CrFe3Te4 (P-43m)
functional: PBEsol
atomic volume: 22.5 Å^3/atom

Li3CuF6 (R3)
functional: HSE06
formation energy: -2.48 eV per atom

Ti4InN2S (P-6m2), +1.2% biaxial strain in the (11-20) plane
functional: HSE06
near-Fermi-level density of states (DOS, window half-width ≈ 0.2 eV): 0.398 states/eV per atom
strain energy: 4.299 meV per atom
mean biaxial stress (tension positive): 4.297 GPa

Fe3GaIn2 (P4/mmm)
functional: PBEsol+DMFT
largest screened d-shell local moment in the paramagnetic phase: 1.623 μB
max. d-shell μ_inst: 2.196 μB
QP mass enhancement: 3.246

CaTiSiGeO7 (P1)
functional: vdW-DF2
hole eff. mass (directional harmonic avg.): 2.519 mₑ

Fe3CoMn2 (C2/m), +1.6% biaxial strain in the (001) plane, other dimensions held
functional: r²SCAN
near-Fermi-level density of states (DOS, window half-width ≈ 0.2 eV): 0.934 states/eV per atom
spin polarisation in the vicinity of the Fermi level: -29.91 %
maximum spin magnetic moment on a single atom: 3.129 μB

In2GaP3 (C2/m)
functional: PBEsol
near-Fermi-level density of states (DOS, window half-width ≈ 0.4 eV): 0.306 states/eV per atom

Se (C2/c)
functional: r²SCAN-L
theoretical electronic band gap: 1.02 eV
experiment: Se (P3121): band gap 1.74 eV

CeCu2BiO2Se2 (P4mm)
functional: r²SCAN+SOC
near-Fermi-level density of states (DOS, window half-width ≈ 0.2 eV): 0.712 states/eV per atom
maximum spin magnetic moment on a single atom: 0.850 μB
maximum absolute m_orb over all atomic sites: 0.337 μB

Pd2In (Pnma)
functional: r²SCAN
a: 5.682 Å
unit-cell parameter b: 4.210 Å
unit-cell parameter c: 8.325 Å
mass density: 10.93 g cm⁻³
mean NN distance: 2.736 Å

AgHF2 (P63/mmc)
functional: HSE06
formation energy: -1.41 eV per atom

BaZnGe2O6 (R-3)
functional: HSE06
formation energy: -1.96 eV per atom

Ca2Al2Te5 (P-3m1), under biaxial strain of +0.8% in the (0001) plane
functional: HSE06+D3
atomic volume: 33.3 Å^3/atom

Cu3Fe2Co (Pm), pressurized to 4 GPa
functional: PBEsol+DMFT
largest screened d-shell local moment in the paramagnetic phase: 2.028 μB
max. d-shell μ_inst: 2.451 μB

Ti2N2BrI (Pmm2), cell parameters taken from Hf2N2BrI
functional: r²SCAN+D3(BJ)
theoretical minimum vertical band gap: 0.332 eV

C4H4O2 (P-1), pressurized to 1 GPa
functional: GLLB-SC
remark: doubtful
electron band mass: 3.68 mₑ